DFT results

| compound | space group | theory | result |
|---|---|---|---|
| Sr7Cl2F12 | P-6 | r²SCAN | ε_∞ 2.46; lowest optical phonon frequency ω_opt(Γ) 54 cm⁻¹; highest zone-centre vibrational frequency including the LO shift 400 cm⁻¹; mean polar phonon frequency 135 cm⁻¹ |
| LiScTe2 | P3m1 | r²SCAN | ε_∞ 7.78 |
| BiGeSbO6 | P312 | r²SCAN | ε_∞ 4.63; lowest optical phonon frequency 101 cm⁻¹; highest zone-centre vibrational frequency including the LO shift 709 cm⁻¹ |
| TlNbOI4 | C2 | r²SCAN | ε_∞ 7.41 |
| TlCuZnS2 | I-4m2 | r²SCAN | ε_∞ 8.41 |
| LiNbS2 | R3m | r²SCAN | ε_∞ 11.53; lowest optical phonon frequency ω_opt(Γ) 47 cm⁻¹; highest zone-centre vibrational frequency including the LO shift 446 cm⁻¹ |
| BaBr2Cl4 | I422 | r²SCAN | ε_∞ 4.09; lowest optical phonon frequency ω_opt(Γ) 13 cm⁻¹; highest zone-centre vibrational frequency including the LO shift 300 cm⁻¹ |
| Lu2O2Te | I4/mmm | r²SCAN | ε_∞ 6.64; lowest optical phonon frequency ω_opt(Γ) 55 cm⁻¹; highest zone-centre vibrational frequency including the LO shift 558 cm⁻¹ |
| NaMgAlF6 | Imma | r²SCAN | ε_∞ 1.72; lowest optical phonon frequency 59 cm⁻¹; highest zone-centre vibrational frequency including the LO shift 726 cm⁻¹; vibrational frequency of sodium moving in phase with its own copies 149 cm⁻¹ |
| Ti3O4F4 | Cmmm | r²SCAN | ε_∞ 4.47; lowest optical phonon frequency -13 cm⁻¹; highest zone-centre vibrational frequency including the LO shift 1005 cm⁻¹; highest principal index of refraction 2.42; maximum principal value of the titanium Born effective charge tensor 9.72 e |
| OsTeS | Pmn2_1 | r²SCAN | ε_∞ 15.63; lowest optical phonon frequency ω_opt(Γ) 100 cm⁻¹; highest zone-centre vibrational frequency including the LO shift 367 cm⁻¹; reciprocal effective permittivity for polarons (1/ε∞ − 1/ε0) 0.0163 |
| LiLuHfTe4 | P2/m | r²SCAN | ε_∞ 10.61; lowest optical phonon frequency 55 cm⁻¹; highest zone-centre vibrational frequency including the LO shift 293 cm⁻¹; highest principal index of refraction 3.61; maximum principal value of the hafnium Born effective charge tensor 8.34 e |
| Mg(SCN)2 | C2/m | LDA | ε_∞ 3.93; lowest optical phonon frequency ω_opt(Γ) 49 cm⁻¹; highest zone-centre vibrational frequency including the LO shift 2104 cm⁻¹; total hyperbolic bandwidth 172 cm⁻¹; lowest polar transverse optical phonon frequency ω_TO 218 cm⁻¹ |
| sulvanite-type Cu3TaTe4 | - | r²SCAN | ε_∞ 8.44; lowest optical phonon frequency ω_opt(Γ) 65 cm⁻¹; highest zone-centre vibrational frequency including the LO shift 226 cm⁻¹; reciprocal effective permittivity for polarons (1/ε∞ − 1/ε0) 0.0044 |
| KBr2Cl | C2/m | r²SCAN | ε_∞ 4.31 |
| K2PtSe2 | Immm | r²SCAN | ε_∞ 5.50; lowest optical phonon frequency 65 cm⁻¹; highest zone-centre vibrational frequency including the LO shift 229 cm⁻¹; highest principal index of refraction 2.83; average transverse effective charge of platinum 0.44 e |